According to r²SCAN on HSE06 geometries, P on Si's site next to Y on Zr's site in ZrSiO4 [I41/amd] (charge +1, spin 1/2, about Cs symmetry, nucleus: O with 1 Si at 1.60 Å and 2 Zr at 2.15 to 2.30 Å, 2.67 Å from the atom with the most spin, mean of 2 alike) (remark: the sign means little, as η is near 1) has an e²qQ/h for ¹⁷O of -1.91 MHz. According to DD-PBE0 on HSE06 geometries, the complex formed by a Si-on-B substitution and a vacant B site in cubic boron nitride (charge 0, spin 1, about Cs symmetry, nucleus: N with 3 B at 1.50 to 1.52 Å, 2.8 Å from the atom with the most spin, mean of 2 alike) has an isotropic part of the nitrogen-14 hyperfine tensor of 22.8 MHz, a nitrogen-14 anisotropic hyperfine parameter (A∥ − a)/2 of 12.2 MHz, a ¹⁴N nuclear quadrupole coupling constant of 0.91 MHz and a spin-up minus spin-down electron count in the atom's Voronoi cell of 0.456 electrons. At the optB88-vdW//rev-vdW-DF2 level, the reaction Al(CH3)2(Cp)* → Al(CH3)(Cp)* + CH3* on Al/Ru-terminated RuAl(110) (remark: this method puts whole depositions too far uphill; an adsorbate's ring lies on the surface, and has nearly left its metal) shows an energy change of the surface reaction, each species adsorbed on its own of 0.01 eV. At the r²SCAN+rVV10 level, the reaction O-H* + O-AlCl2* → (O)2AlCl* + HCl (later ligand exchange; following O-H* + AlCl3 → O-AlCl2* + HCl; the grafted Al is bonded to one O and one OH of the surface) on hydroxylated hexagonal La₂O₃(0001) surface with 10.0 OH/nm² (surface supercell of 1.20 nm²) (remark: the initial surface has a lower form; the saddle covers only part of the step) shows a ZPVE correction to the activation barrier of 0.00 eV. At the DFT-PBEsol level, an individual Pb atom on the (100) surface of Pt (remark: the same calculation in r2SCAN+rVV10 missed its lab check on metal adatoms) shows an adsorption energy referenced to the isolated gas-phase atom (negative if bound) of -5.686 eV. According to RPBE ΔSCF on r²SCAN+rVV10 geometries, a C atom (bonded to 3 H and N; one of 2 alike) of intact adsorbed HNMe2 on bare (110)-oriented tungsten surface (0.88 nm⁻² coverage) (remark: not checked against measurements) has a core-level C 1s binding-energy shift (relative to C bonded to 3 H and N in gaseous HNMe2, after adding the adsorbate-free surface's work function) of -0.92 eV. At the HSE06-D3(BJ)//r²SCAN+rVV10 level, the reaction BH2* → BH* + H* (decomposition of an adsorbed fragment; the group's H moves to a surface Si atom that is three or more bonds from its site, and its B atom bonds to a surface Si atom that is two bonds from its site) at two neighbouring rebonded atoms at a step's foot (Si-BH2 and Si-H) on otherwise clean silicon (001) surface with (2×1) terraces separated by rebonded SB steps (surface supercell of 4.73 nm²) (remark: r2SCAN+rVV10 missed its lab check on barriers; a bare dimer is flat rather than buckled in some state; a spin crossing wasn't calculated; its electronic state is in doubt; the steps were kept buckled, though a level form with spins is lower in some methods; the surface rearranged as it relaxed) shows a barrier height of 2.02 eV and an activation energy for the back reaction of 2.69 eV. At the DFT (r2SCAN) level, a Sb-on-P substitution in ordered Ga₀.₂₅Al₀.₇₅P [P4̄3m, cubic] (atomically ordered alloy) shows a Bader charge on Sb for defect charge state q = 0 of -1.56 e. According to HISS, the complex formed by a Sn-on-Ga substitution and a vacant Ga site in InGaZnO₄ (IGZO) [P2/m, monoclinic] (cation-ordered cell, M = 1 μB at charge +1, M = 2 μB at charge 0, metastable structure in charge state +1) (remark: may be a broken-symmetry spin state; one charge is never the lowest (negative U); the spin is unsure; the carrier's state changes on the way, so the curve is extrapolated; from an extrapolated curve; such barriers missed their lab check, and real ones can be far lower) has an electron capture barrier E_b (classical, CCD, initial charge state q = +1) of 0.44 eV. At the HSE06 on r²SCAN geometries level, an O atom (bonded to 2 In and 1 Ga at 1.86 to 2.18 Å) in indium gallium oxide (amorphous, 3 In per 1 Ga) (quenched sample no. 8, free of defects) (remark: such values missed their lab check; a learned potential made the glass) shows a NQCC C_Q for ¹⁷O of 4.27 MHz. At the HSE06-D3(BJ)//r²SCAN+rVV10 level, the reaction SiH3* → SiH2* + H* (further dissociation; following SiH3(NiPr2) → SiH3* + NiPr2*; the grafted Si is bonded to one Ge of the surface) on bare Ge(100), with buckled dimers (p(2×2)) (1.28 nm² cell) (remark: not checked against measurements; a state may be no true minimum) shows a reaction energy (ΔE_rxn) of 0.36 eV. According to r²SCAN+rVV10, the band of the rock of CH2 bonded to C and Zn (one mode per cell) at the reacting site after the step ZnEt2 → ZnEt* + Et* on Ru(0001) with no preadsorbed species (simulation cell of 1.0 nm²) (remark: such values missed their lab check in r2SCAN+rVV10; the product may have lower forms) has an ω_harm of 599 1/cm and a harmonic frequency with H replaced by D of 452 1/cm. At the HSE06+D3(BJ) level, interstitial hydrogen near the interface between amorphous Al₂O₃ and monolayer WSe₂ (host a-Al₂O₃, depth from interface 2: 3.3 Å, bonded neighbors: 1 O at q = +1, 2 Al at q = -1) (remark: one site in one model; shallow levels aren't counted; includes a wider rearrangement of the stack) shows a lowest-energy charge state when the Fermi level lies at the monolayer WSe₂ valence-band edge of 1 e and a stable charge state with the Fermi level at the conduction band minimum of monolayer WSe₂ of -1 e. According to r²SCAN+rVV10, the ligand transfer F* + B(CH3)3 → CH3* + BF(CH3)2, which hands CH3 to the added Zr atom (originally bonded to 6 F) on β-ZrF4(100) with one added ZrF4 unit (1.54 nm² cell) (remark: not checked against measurements) has a ΔE_ads before reaction (negative if bound) of -0.34 eV, an overall reaction energy, separated reactants to separated products of 0.85 eV, a reaction energy before product desorption, relative to the separated reactants of 0.15 eV and an energy of the desorbed gaseous product relative to its adsorbed state of 0.71 eV. At the optB88-vdW//rev-vdW-DF2 level, the reaction SiH4* → SiH3* + H* on Si-terminated PtSi(011) (axes b < a < c) precovered with 5.7 F per nm² (1.58 nm² cell) (remark: the same calculation in rev-vdW-DF2 missed its lab check on clean surfaces' barriers; the layer has a lower arrangement that the search missed; the surface itself rearranges; counts from the reactant's rearranged layer; any barrier to entering the layer is left out) shows a transition-state energy relative to the gas-phase reactant of 0.28 eV. According to ωB97M-V/SMD//B3LYP-D4, the aqueous cleavage of the Si-C bond of SiF3-C≡CH (a cluster model of a low-k film, as made or after a plasma) by water (pure water, 3 explicit water molecules added, via the associative pathway) (remark: this method missed its lab check) has an electronic energy of the entrance-channel complex relative to the separated-reactant asymptote of -19.5 kJ/mol, an electronic energy of the first intermediate (adduct) relative to the separated reactants of -43.9 kJ/mol, an electronic energy of the second transition state (hydrogen transfer) with respect to the isolated reactants of -40.6 kJ/mol, an electronic energy of the addition intermediate Int2 relative to the separated-reactant asymptote of -55.5 kJ/mol, a TS3 ΔE_el vs. isolated reactants (Si-C breaking, 2 H transfers) of 43.4 kJ/mol and an E_el(product complex) − E_el(separated reactants) of -97.6 kJ/mol. At the PBEsol (partly with r²SCAN force constants) + T-matrix and Boltzmann transport level, a Ni-on-Al substitution in wurtzite aluminum nitride [P6₃mc, hexagonal] (defect charge -2, spin moment 1 μ_B, 1×10²⁰ defects per cm³, 300 K, BTE-RTA, phonon-electron scattering not included) (remark: the same calculation in r2SCAN missed its lab check on dopants that give free carriers; the defect's scattering is probably a little low; leaves out scattering by the defect's spin or reorientation; sensitive to a small gap between the defect's levels) shows a phonon frequency at 50% thermal conductivity accumulation of 4.2 THz and a mean free path below which phonons carry 50% of the heat of 100 nm. At the r²SCAN with HSE06 band edges level, a vanadium-on-C substitution in 3C-silicon carbide (under the most favourable growth conditions for the dopant, Δμ_V = -1.01 eV and Δμ_C = -0.4 eV relative to the elemental phases) (remark: an unsure finite-size correction; not checked against measurements) shows a defect formation energy at the valence band maximum (q = +4) of 4.06 eV. According to HISS, Sn-for-Si substitution near the Si₄O₅N₂/Si(001) interface (1.2 Å into the amorphous Si4O5N2 from interface 2, at a site bonded to 1 N + 3 O, Fermi level at the VBM of Si, against grey Sn and Si) (remark: one site in one model; includes a wider rearrangement of the stack; a hybrid's energy for a metal is a doubtful reference; not checked against measurements) has a formation energy of the 0 charge state of 3.66 eV and a formation energy of the -2 charge state of 8.22 eV. According to LAK on r²SCAN geometries, an O atom (bonded to 3 In; 2.82 Å from the defect) at interstitial H (charge -1; as a hydroxyl; nearest metals In at 2.5 Å, In at 2.5 Å, Zn at 2.5 Å, In at 2.8 Å and In at 3.0 Å) in amorphous In-Ga-Zn-O (In:Ga:Zn = 4:1:1) (remark: such values missed their lab check; a learned potential made the glass; metals trap two of the electrons, and in HSE06 such forms are almost never as stable as charge +1; includes a lasting rearrangement of the glass) has a NQCC C_Q for ¹⁷O of 5.01 MHz. At the ωB97X-D3(BJ) level, vapor-phase HCOOH addition to WOF₄ producing W(HCOO)(OH)F₄ shows a W Hirshfeld charge (first reactant) of 1.01 e, a d(H–O) of the reacting bond in the second reactant of 0.97 Å and a H-O Mayer BO (reacting bond, reactant 2) of 0.95. At the DFT (r2SCAN) level, substitutional Si on the C site near the interface of SiO₂ on the polar faces of 4H-SiC, model 3 (SiO₂ on C-face 4H-SiC(0001̄), interface 2, 0.5 Å deep in the 4H-SiC, site with 4 Si neighbours) (remark: one site in one model; includes a wider rearrangement of the stack; not converged with the cell's size; the same calculation in HSE06 missed its lab check) shows a Hubbard U of the defect level, U_eff, with q = +1 as the middle charge state of 1.29 eV. According to binary-encounter-Bethe (BEB) theory on G0W0 levels//ωB97X-D3(BJ), gaseous Ge(NHMe)4 (name: tetrakis(methylamino)germane) (remark: not checked against measurements) has a total electron-impact ionization cross section at 70 eV of 26.7 Å², a total electron-impact ionization cross section at 100 eV of 25.9 Å², a total electron-impact ionization cross section at 200 eV of 20.5 Å², a total electron-impact ionization cross section at 500 eV of 11.9 Å² and a total electron-impact ionization cross section at 1000 eV of 7.22 Å². At the hybrid DFT (HSE06) level, a Re-on-Ta substitution in Ta₃N₅ (tantalum(V) nitride) [Cmcm, orthorhombic] (Wyckoff position 8f, coordinated by 6 N at 2.09 Å on average) shows a highest stable defect charge state of 2 e and a lowest stable net charge of -1 e. At the rev-vdW-DF2 on r²SCAN+rVV10 geometries level, one Re atom on free-standing monolayer 1H-MoSe2 with one Se vacancy in the upper face (remark: not checked against measurements; the top is a crossing of two electronic states; from below, a trap on the path costs more to leave; assumes that the spin changes freely; this method shows no barrier at that structure) shows a penetration barrier from below, relative to the landing site of -0.36 eV. At the HSE06 on r²SCAN geometries level, a Ga atom (bonded to 5 O; 2.74 Å from the defect) at two interstitial H from a split H2 (charge 0; as one H on metal and a hydroxyl; the metals nearest to either H are In at 1.9 Å, Zn at 2.4 Å, Zn at 2.4 Å, Zn at 2.5 Å and Zn at 2.5 Å) in amorphous In-Ga-Zn oxide (In:Ga:Zn = 2:1:2) (remark: such values missed their lab check; a learned potential made the glass) shows a ⁷¹Ga C_Q of 12.3 MHz. According to DFT (r2SCAN), B on a Si site at the Si-terminated CoSi₂(111)/N-terminated wurtzite AlN(0001̄) coincidence interface (interfacial solute density of one atom per 1.10 nm², 9:13 surface cells in coincidence at 13.9°, AlN side strained by 0.7% and 0.7%) (remark: this method missed its lab check; an idealized interface, with no sites tried inside the AlN; the conductor would break within itself first) has a change in Griffith work of interfacial separation per solute atom (Rice-Wang, negative if embrittling), solute on the CoSi₂ fracture surface of 0.86 eV and a change in interfacial work of separation ΔW_sep per area, solute on the CoSi₂ side after fracture of 0.13 J m-2. At the optB88-vdW//rev-vdW-DF2 level, N₂O* → NO* + N* on Mo(110) already carrying 1.8 × 10¹⁴ CH₂CHCHCH₂/cm² (A = 1.12 nm²) (remark: the same calculation in rev-vdW-DF2 missed its lab check on clean surfaces' barriers; the layer rearranges into a lower form than its reference; the layer has a lower arrangement that the search missed; the layer rearranges into a higher form than its reference, and a lower one may exist) shows an activation energy of the reverse reaction from the separately adsorbed products of 2.67 eV. According to DFT (r2SCAN), GaSb:Ge (F-43m, N_Ge = 5.5×10²⁰ cm⁻³, 3.12% of Sb sites) (periodically repeated neutral impurity, at the pure host's r2SCAN+rVV10 lattice constants, SOC not included) (remark: not checked against measurements) has a depth of the Fermi level below the VBM of 0.251 eV and a height of the conduction-band minimum (CBM) above the Fermi energy of 0.724 eV. At the hybrid DFT (HSE06) level, Al on Si's site next to P on Si's site in HfSiO4 [I41/amd] (charge -1, spin 1/2, about C1 symmetry, nucleus: O with 1 P at 1.60 Å and 2 Hf at 2.20 to 2.33 Å, 1.6 Å from the atom with the most spin) (remark: this charge is never the stable one) shows a smallest-magnitude principal value of the ¹⁷O hyperfine tensor of -17.4 MHz, an intermediate-magnitude principal value of the ¹⁷O hyperfine tensor of -17.8 MHz, a largest-magnitude principal value of the ¹⁷O hyperfine tensor of -31.4 MHz and a core spin-polarisation contribution to A_iso(¹⁷O) of 2.88 MHz. According to RPBE//rev-vdW-DF2, the reaction Al(iPr-amd)(CH3)* → Al(CH3)* + iPr-amd* on Al/Cu-terminated η2-CuAl(001) (axes b < c < a) (iPr-amd: N,N'-diisopropylacetamidinate) (remark: this method puts whole depositions too far uphill) has an energy change of the surface reaction, each species adsorbed on its own of -0.32 eV. At the r²SCAN+rVV10 level, polar Pca2₁ ZrO₂ containing Be on 3.12% of cation sites together with compensating O-site vacancies on 1.56% of O sites (biaxially strained (0%) (111) film, single Zr₃₁BeO₆₃ SQS, coherent polarization reversal, O-crossing path through Pbcm (cation planes traversed)) shows a transition-state volume per cation of 33.27 Å^3 and a calculated band-gap energy (at the transition state) of 3.57 eV.